r2SCAN+D4 predicts that a (010) slab of ordered AlP0.8As0.2 (Cm) (7.8 Å thick film) has an electron affinity of 4.3 eV.
r2SCAN predicts that a (10-10) slab of Cd2ZnSe3 (P31m) (18.8 Å thick film) has an electron affinity of 4.3 eV.
PBEsol predicts that a (001) slab of KTlCl4 (I41/a) (11.3 Å thick film) has an electron affinity of 5.2 eV.
PBEsol gives a (101) slab of Sr2Sb2Te (I4/mmm) (8.3 Å thick film) an electron affinity of 2.5 eV.